DFT results

TaNb2Si2 (P4/mbm) was studied in DFT-PBEsol, where its elastic constant C33 equals 315.9 GPa, its elastic constant C44 equals 142.4 GPa, its highest zone-centre vibration of the computed cell equals 474.2 cm⁻¹, its Poisson's ratio (Hill average) equals 0.254, its longitudinal speed of sound in a polycrystal equals 6.473 km/s and its transverse speed of sound in a polycrystal equals 3.720 km/s.
Within r²SCAN+SOC, Au3In (I4/mmm) is found to have a density of states within about 0.2 eV of the Fermi level of 0.295 states/eV per atom.
ScGaN2 (Cm) (+1% uniaxial strain along [010]) was studied in hybrid DFT (HSE06), where its theoretical smallest direct gap equals 2.936 eV, its energy relative to the unstrained cell equals 0.769 meV/atom and its uniaxial stress, positive in tension equals 1.960 GPa.
Li2LaBiTe4 (P2/m) was studied in hybrid DFT (HSE06), where its theoretical smallest direct gap equals 1.985 eV and its hole mass (harmonic mean over directions) equals 0.269 m_e.
Within hybrid DFT (HSE06), CdPbPAs (R3m) is found to have a theoretical band gap of 0.0 eV.
Within DFT-PBEsol, SrAl2C2 (P-3m1) is found to have an energy of formation of -0.1 eV/atom.
delafossite copper indium oxide (+1% uniaxial strain along [0001]) was studied in PET-MAD-S 1.6+D3(BJ) (machine-learned potential), where its mean lattice thermal conductivity at 300 K equals 16.91 W/(m K), its lattice thermal conductivity across the c axis at 300 K equals 13.90 W/(m K), its lattice thermal conductivity along the c axis at 300 K equals 22.93 W/(m K) and its mean lattice thermal conductivity at 300 K with a single isotope of each element equals 17.18 W/(m K).
Within v2-sregTM, Ba3Sb2 (P-3m1) is found to have a mean electron mass of 0.39 m_e.
Within TPSSh, Mg3PCl3 (Pm-3m) is found to have a theoretical band gap of 3.2 eV.
Within DFT-PBEsol, Gd2MnCo2 (Immm) is found to have an energy of formation of -0.1 eV/atom.
Within DFT-PBEsol, Al2In (C2/m) is found to have a lowest optical phonon at the zone centre (negative if imaginary) of 76.06 cm⁻¹.
AgV2Ga4 (I4/mmm) was studied in DFT (r2SCAN), where its energy of formation equals -0.1 eV/atom.